Computed values

rev-vdW-DF2 predicts that one Rh atom filling a single Ti vacancy 1.8 Å beneath the Si-terminated (111) facet of TiSi2 (C54) (c > b > a cell setting) (remark: this method missed its lab check on pure metals; the clean surface is partly reconstructed) has a substitution energy (Rh taken from solid Rh, Ti returned to solid Ti) of 0.61 eV and a segregation energy (from the like site 4.7 Å deep, negative if this site is favored) of -0.21 eV. BEEF-vdW on rescaled rev-vdW-DF2 geometries gives a substitutional platinum impurity on a host site 4.0 Å below the stepped (321) face of molybdenum (remark: the same calculation in rev-vdW-DF2 missed its lab check on pure metals) a substitution energy (Pt taken from solid Pt, Mo returned to solid Mo) of 0.35 eV. BEEF-vdW on rescaled rev-vdW-DF2 geometries predicts that O substituting for one Sc atom at a depth of 2.6 Å in Sc-terminated ScSi(010) (axes c < a < b, O relaxes off the site) (remark: the same calculation in rev-vdW-DF2 missed its lab check on pure metals) has a substitution energy (O taken from gaseous H2O minus H2, Sc returned to solid Sc) of 2.18 eV and a segregation energy (from the like site 4.8 Å deep, negative if this site is favored) of -0.18 eV. rev-vdW-DF2 predicts that Br in place of one Si atom in the top plane of the Ni/Si-terminated NiSi(111) surface (axes b < a < c) (remark: this method missed its lab check on pure metals; metastable, as the impurity lies lower away from the site) has a substitution energy (Br taken from gaseous HBr minus ½ H2, Si returned to solid Si) of -0.14 eV and a segregation energy (from the like site 4.9 Å deep, negative if this site is favored) of -3.16 eV. rev-vdW-DF2 gives Ag in place of one Ru atom in the top plane of the Ru(0001) surface (remark: this method missed its lab check on pure metals) a substitution energy (Ag taken from solid Ag, Ru returned to solid Ru) of 0.12 eV and a segregation energy (from the like site 4.2 Å deep, negative if this site is favored) of -1.56 eV. BEEF-vdW on rescaled rev-vdW-DF2 geometries predicts that a substitutional Ru impurity at a lattice site 4.3 Å beneath the (111) surface of Rh (remark: the same calculation in rev-vdW-DF2 missed its lab check on pure metals) has a substitution energy (Ru taken from solid Ru, Rh returned to solid Rh) of 0.03 eV. rev-vdW-DF2 gives Ag in place of one Ni atom 0.2 Å below the Al/Ni-terminated NiAl(110) surface (remark: this method missed its lab check on pure metals) a substitution energy (Ag taken from solid Ag, Ni returned to ferromagnetic solid Ni) of 0.49 eV and a segregation energy (from the like site 4.2 Å deep, negative if this site is favored) of -1.21 eV. r2SCAN predicts that Al on Ta's site in amorphous TaN (mean over sites) (remark: not checked against measurements; a learned potential made the glass) has a substitution energy (against bulk Al and bulk Ta) of 0.64 eV. RPBE on rescaled rev-vdW-DF2 geometries predicts that Mg substituting for one Sc atom at a depth of 4.9 Å in Al/Sc-terminated Al3Sc(111) (remark: the same calculation in rev-vdW-DF2 missed its lab check on pure metals) has a substitution energy (Mg taken from solid Mg, Sc returned to solid Sc) of 2.03 eV. r²SCAN+rVV10 on rescaled rev-vdW-DF2 geometries gives a substitutional Mg impurity at a lattice site 5.4 Å beneath the (100) surface of Cu (remark: the same calculation in rev-vdW-DF2 missed its lab check on pure metals) a substitution energy (Mg taken from solid Mg, Cu returned to solid Cu) of 0.06 eV. rev-vdW-DF2 predicts that Ga in place of one Mo atom 2.4 Å below the Si-terminated hexagonal MoSi2(10-11) surface (remark: this method missed its lab check on pure metals; metastable, as a structure with a displaced host atom lies lower) has a substitution energy (Ga taken from gaseous GaH3 minus 3/2 H2, Mo returned to solid Mo) of 1.56 eV and a segregation energy (from the like site 4.6 Å deep, negative if this site is favored) of -0.79 eV. r²SCAN+rVV10 on rescaled rev-vdW-DF2 geometries gives a substitutional phosphorus impurity on a host site 2.2 Å below the stepped (211) face of iridium (remark: the same calculation in rev-vdW-DF2 missed its lab check on pure metals; metastable, as the impurity lies over 1 eV lower away from the site) a substitution energy (P taken from gaseous PH3 minus 3/2 H2, Ir returned to solid Ir) of 0.52 eV and a segregation energy (from the like site 4.6 Å deep, negative if this site is favored) of -0.78 eV. r²SCAN+rVV10 on rescaled rev-vdW-DF2 geometries predicts that Ag in place of one Al atom 2.2 Å below the Al/Ir-terminated IrAl(110) surface (remark: the same calculation in rev-vdW-DF2 missed its lab check on pure metals) has a substitution energy (Ag taken from solid Ag, Al returned to solid Al) of 3.98 eV and a segregation energy (from the like site 4.4 Å deep, negative if this site is favored) of 0.28 eV. rev-vdW-DF2 gives O in place of one Pt atom 4.0 Å below the Si-terminated PtSi(011) surface (axes b < a < c, O relaxes off the site) (remark: this method missed its lab check on pure metals) a substitution energy (O taken from gaseous H2O minus H2, Pt returned to solid Pt) of 1.09 eV. rev-vdW-DF2 gives a substitutional Si impurity at a lattice site 3.1 Å beneath the (100) surface of W (remark: this method missed its lab check on pure metals) a substitution energy (Si taken from solid Si, W returned to solid W) of 0.39 eV and a segregation energy (from the like site 4.6 Å deep, negative if this site is favored) of -0.49 eV. r²SCAN+rVV10 on rescaled rev-vdW-DF2 geometries gives Ti in place of one Si atom 1.9 Å below the Co/Si-terminated CoSi2(110) surface (remark: the same calculation in rev-vdW-DF2 missed its lab check on pure metals) a substitution energy (Ti taken from solid Ti, Si returned to solid Si) of -0.27 eV and a segregation energy (from the like site 3.8 Å deep, negative if this site is favored) of -0.11 eV. rev-vdW-DF2 gives F substituting for one Si atom at a depth of 4.4 Å in Co/Si-terminated CoSi(100) (remark: this method missed its lab check on pure metals; the clean slab may be magnetic) a substitution energy (F taken from gaseous HF minus ½ H2, Si returned to solid Si) of 4.37 eV. rev-vdW-DF2 gives O_Si in Mo3Si(110) (Si-terminated, top-plane site) (O does not stay on-site when relaxed) (remark: this method missed its lab check on pure metals) a substitution energy (O taken from gaseous H2O minus H2, Si returned to solid Si) of 1.35 eV and a segregation energy (from the like site 3.2 Å deep, negative if this site is favored) of -2.43 eV. RPBE on r²SCAN geometries gives Ta-site Ru in amorphous Ta50Si20N30 (mean of the per-site values) (remark: not checked against measurements; a learned potential made the glass) a substitution energy (against bulk Ru and bulk Ta) of 0.73 eV. RPBE on rescaled rev-vdW-DF2 geometries gives Ga substituting for one Ru atom at a depth of 2.1 Å in Al/Ru-terminated RuAl(110) (remark: the same calculation in rev-vdW-DF2 missed its lab check on pure metals) a substitution energy (Ga taken from gaseous GaH3 minus 3/2 H2, Ru returned to solid Ru) of -0.94 eV and a segregation energy (from the like site 4.2 Å deep, negative if this site is favored) of -0.38 eV. r²SCAN+rVV10 on rescaled rev-vdW-DF2 geometries predicts that substitutional S at the Al site 4.3 Å below the Al/Rh-terminated RhAl(110) surface (remark: the same calculation in rev-vdW-DF2 missed its lab check on pure metals) has a substitution energy (S taken from gaseous H2S minus H2, Al returned to solid Al) of 4.34 eV.